Simulation summary

When ordered Hf0.5Ti0.5Si0.5Ge0.5 (space group Pm) is calculated with DFT-LDA (remark: doubtful: it includes the strain energy of another functional's geometry), the heat of formation is -0.5 eV/atom.
When BiYO2Te (space group I4mm) is calculated with DFT (PBE), the heat of formation is -1.9 eV/atom.
When Na2HCl (space group R-3m) is calculated with PBEsol+D3(BJ), the heat of formation is -1.2 eV/atom.
When Zn5MgSe6 (space group R3) is calculated with MACE-MPA-0 (machine-learned potential), the heat of formation is -0.8 eV/atom.
We ran PBE+D3(BJ) on ordered AlSe0.75S0.25 (space group P3m1) and found that its heat of formation is -0.7 eV/atom.
We ran DFT-LDA on Sn2WS2Se4 (space group P3m1) (remark: doubtful: it includes the strain energy of another functional's geometry) and found that its heat of formation is -0.3 eV/atom.
We ran DFT (PBEsol) on Ta2SrPbO6 (space group P4/mmm) and found that its heat of formation is -2.5 eV/atom.
We ran DFT (PBEsol) on GeTiO4 (space group P-3m1) (P-3m1 order with 62% unlike pairs) and found that its heat of formation is -2.3 eV/atom.
When NiCo4Rh (space group Cm) is calculated with PET-OMat-S (machine-learned potential), the heat of formation is 0.0 eV/atom.
When AlScIn4N6 (space group P3m1) is calculated with PET-MAD-S 1.6 (machine-learned potential), the heat of formation is -0.6 eV/atom.
We ran DFT (PBEsol) on GaInGe (space group P6_3/mmc) and found that its heat of formation is 0.1 eV/atom.
When ordered In0.5Ga0.5P0.5Sb0.25As0.25 (space group P1) is calculated with DFT (PBEsol), the heat of formation is -0.2 eV/atom.